According to PET-OMat-S (machine-learned potential), a neutral O vacancy defect (v_O) in lanthana (La₂O₃) [P6/mmm, No. 191] (+2% biaxial (0001) strain, 30-atom supercell, La-rich conditions) has an energy of formation of 0.52 eV.